Na₂Mn₂B₂O₇ in #9; PBE+U; volume: 12.5 Å³ per atom
Sc₂GaAlO₆ in #146; DFT (LDA); volume: 10.1 Å³ per atom
HfTi₂NbN₄ in #25; DFT (PBEsol); volume: 10.2 Å³ per atom
CdCoMnO₄ in #59; PBE+U; volume: 12.0 Å³ per atom
BeGeS₃ in #160, -1.6% biaxial strain parallel to (0001); PET-MAD-S 1.6+D3(BJ) (machine-learned potential); volume: 18.6 Å³ per atom
Ga₄P₂AsSb in #111; GFN1-xTB (tight binding); volume: 24.3 Å³ per atom
Zr2PtNiSi4 in Pm, -2% biaxial strain in the (001) plane; DFT (PBE); volume: 15.0 Å³ per atom
Si2CGe in P3m1, at 12 GPa; DFT (PBE); volume: 13.3 Å³ per atom